## alpha-V2O5
r2SCAN+rVV10 results
enthalpy of formation: -2.51 eV per atom
measured: formation enthalpy = -1558 kJ/mol (298 K)

## Sr3La2Ge2S4 in R-3m, No. 166
r2SCAN+rVV10 results
enthalpy of formation: -2.01 eV per atom

## CdZn3(CN2)4 in C2
r2SCAN+rVV10 results
enthalpy of formation: -0.11 eV per atom

## Ga4Si3O12 in I-42d, No. 122
r2SCAN results
enthalpy of formation: -2.48 eV per atom

## ZrWRe2N6 in Amm2
r2SCAN results
enthalpy of formation: -0.76 eV per atom

## Li2Si2O5 in Imm2, No. 44
r2SCAN results
enthalpy of formation: -2.73 eV per atom
measured: Li2Si2O5 (phase not stated): formation enthalpy = -2560.9 kJ/mol (single crystal, 298.15 K, solution calorimetry)

## Bi2TiNbO7 in C2, No. 5
r2SCAN results
enthalpy of formation: -2.25 eV per atom

## HoScHg in Pnma, No. 62
r2SCAN results
enthalpy of formation: -0.46 eV per atom

## BaCrP2O7 in P-1, No. 2
r2SCAN+U results
enthalpy of formation: -2.71 eV per atom

## CoAl6 in Cmcm, No. 63
r2SCAN results
enthalpy of formation: -0.16 eV per atom

## Zr4C2SF2 in R3m
r2SCAN results
enthalpy of formation: -2.06 eV per atom

## LiSm9Ir4O24 in I41
r2SCAN results
enthalpy of formation: -2.63 eV per atom

## Th2CH2 in P-3m1, No. 164
r2SCAN+D4 results
enthalpy of formation: -0.65 eV per atom

## MgCu2 in P63/mmc, No. 194
r2SCAN results
enthalpy of formation: -0.13 eV per atom
measured: MgCu2 (Fd-3m): formation enthalpy = -33.55 kJ/mol (298 K)

## RbSbTeSe in P1
r2SCAN+rVV10 results
enthalpy of formation: -0.70 eV per atom

## NiAl2 in Fm-3m, No. 225
r2SCAN results
enthalpy of formation: -0.45 eV per atom